compound & case & functional & remark & result \\
\hline
film of tetragonal Ni2B(101) on cubic BaO(100) & - & r2SCAN+rVV10 with HSE06 band edges & this method failed a lab check: a barrier's change between two metals on one substrate & Schottky barrier to the conduction band 1.14 eV; Schottky barrier to the valence band 2.08 eV \\
Os/InGaAs2(001) Schottky junction & - & r2SCAN & - & interfacial energy 1.83 J/m2 \\
crystalline IrNi on amorphous HfSiO4 with 4.5 O/nm² between them & - & r2SCAN with HSE06 band edges & a learned potential made the glass; doubtful & Schottky barrier to the valence band 2.91 eV \\
P63/mmc AuSn(10-10) on P21/c As2S3(010) & - & r2SCAN+rVV10 & - & shortest film–substrate distance 3.13 Å; interface dipole barrier -0.05 eV \\
Al0.625Ga0.375N/GaN on GaN(10−10) & - & HSE06+SOC & this method failed a lab check: barrier for holes & band offset VBM(Al0.625Ga0.375N) − VBM(GaN) -0.450 eV \\
tetragonal HgCdTe2(100) [zincblende (110)] with an orthorhombic Bi2S3(100) overlayer & - & r2SCAN+rVV10 with HSE06 band edges & - & band offset VBM(Bi2S3) − VBM(HgCdTe2) -1.08 eV \\
tetragonal Nb3Si2(100)/hexagonal Ru(0001) junction & - & r2SCAN+rVV10 & - & work per unit area to separate the interface into two free surfaces 4.38 J/m2; shortest film–substrate distance 2.30 Å; contact potential difference Φ(Nb3Si2) − Φ(Ru) -1.74 eV \\
amorphous SiO2/largely crystalline HfO2 with an oxide layer of 50% Sc and 50% Ta, at 10.9×10¹⁴ cations/cm² & - & r2SCAN & a learned potential made the glass; this method failed its lab check & ΔVt -0.111 V; additional thickness 4.075 Å; ΔE per cation vs. crystalline oxide 0.190 eV \\
R-3m Bi(01-12) on R-3c AlF3(10-14) & - & r2SCAN+rVV10 & - & shortest film–substrate distance 3.16 Å; interface dipole barrier -0.37 eV \\
W(110) deposited on molybdenum disilicide-structured MoSi2(110) & - & r2SCAN+rVV10 & - & reversible work per unit area to separate the interface into two free surfaces 5.08 J/m2; work of adhesion Wad (at most 2γ_metal) 5.08 J/m2; contact angle θ 73 degrees; metal–substrate distance 2.25 Å \\
TiGe2/GaSb(110) Schottky junction & - & r2SCAN with HSE06 band edges & this method failed a lab check: a barrier's change between two contacts on one III–V crystal; this method failed a lab check: a barrier's change between two nitrides or other such compounds on Si or Ge & Schottky barrier to the conduction band 0.33 eV; Schottky barrier to the valence band 0.21 eV \\
Im-3m Mo(110) on I222 Ag2BaSnSe4(100) & - & r2SCAN+rVV10 with HSE06 band edges & this method failed a lab check: a barrier's change between two metals on one substrate & Schottky barrier to the conduction band 0.98 eV; Schottky barrier to the valence band -0.10 eV \\
I4/mmm TiAl3(112) on P63mc ZnO(11-20) & - & r2SCAN+rVV10 & this method failed a lab check: work of separation & work per unit area to separate the interface into two free surfaces 2.43 J/m2 \\
W(110) on Al2O3(11−20) (corundum structure) & - & r2SCAN+rVV10 & - & metal–substrate distance 1.63 Å \\
AuPb2/diamond(110) Schottky junction & - & r2SCAN with HSE06 band edges & this method failed its lab check & Schottky barrier to the conduction band 3.86 eV; Schottky barrier to the valence band 1.44 eV \\
arsenene/MgAl2Se4 van der Waals heterostructure & - & HSE06 with r2SCAN's spin-orbit shift & - & computed band gap of MgAl2Se4 2.101 eV; computed band gap of arsenene 2.117 eV \\
junction between β-(In0.125Ga0.875)2O3 and β-(Al0.125Ga0.875)2O3, pseudomorphic on β-Ga2O3(010) & - & a dielectric-dependent hybrid+SOC & this method failed a lab check: barrier for holes & band offset VBM(β-(In0.125Ga0.875)2O3) − VBM(β-(Al0.125Ga0.875)2O3) -0.065 eV \\
La0.5Bi0.5ScO3/LaAl0.5Lu0.5O3 on Sr0.5Pb0.5TiO3(001) & - & a dielectric-dependent hybrid+SOC & this method failed a lab check: barrier for electrons & band offset CBM(LaAl0.5Lu0.5O3) − CBM(La0.5Bi0.5ScO3) 2.228 eV \\
a-ZrO2 with a crystalline Ta3VC4 metal gate & - & r2SCAN & a learned potential made the glass; this method failed its lab check & gate electrode EWF 3.924 eV \\
amorphous SiO2/largely crystalline HfO2 with a mixed oxide layer of 50% Lu and 50% Pa & - & r2SCAN with HSE06's opening & a learned potential made the glass & computed band gap Eg of the slab 4.233 eV \\
orthorhombic perovskite YScO3(100)/body-centered cubic W(110) junction & - & r2SCAN+rVV10 & carriers leaked into the film; this method missed its lab check & electronic contribution to the film's out-of-plane dielectric constant 4.43 \\
tetragonal MoO2(100)/monoclinic MoTe2(001) junction & - & r2SCAN+rVV10 & - & work per unit area to separate the interface into two free surfaces 0.29 J/m2; shortest film–substrate distance 3.07 Å; contact potential difference Φ(MoO2) − Φ(MoTe2) 1.62 eV \\
Al substituting for Si at the IrSi(001)/Si(111) interface & areal density 1.3 × 10¹⁴ cm⁻² & HSE06 & another sort of site lies lower; the contact is strongly strained; an idealized interface; the same calculation in r2SCAN failed its lab check & energy on the substitutional site in the interior of Si relative to the main interface site 1.60 eV; relative energy (Si site in the 3rd Si atomic layer vs. main interface site) 1.42 eV; E_rel (replacing Ir, IrSi atomic layer 3, ref. main interface site) -0.34 eV; E(Si site, 4th atomic layer of IrSi) − E(main interface site) 0.00 eV; energy for Si-site substitution in the IrSi interior with respect to the main interfacial site 0.43 eV \\
TiC(111)/4H-SiC(0001) interface with Pt substituted for Ti & areal density 0.76 × 10¹⁴ cm⁻² & r2SCAN & an idealized interface; this method failed its lab check on Si and Ge & E_seg (relative to bulk TiC) -2.71 eV; change in electron barrier height upon doping -0.04 eV \\